Compound, Symmetry, Theory, Result
AsS5F, P1, r²SCAN+rVV10, electric field gradient V_zz at As 27.4 ×10²¹ V/m²; arsenic electric field gradient (EFG) asymmetry parameter 0.85; magnitude of the As quadrupole coupling constant 206 MHz; highest nuclear quadrupole resonance frequency of arsenic 115 MHz; electric field gradient V_zz at F 18.1 ×10²¹ V/m²; fluorine electric field gradient (EFG) asymmetry parameter 0.02
TcCrSrO6, No. 149, r²SCAN, saturation magnetization 0.29 T; spin polarization at the Fermi level 100 %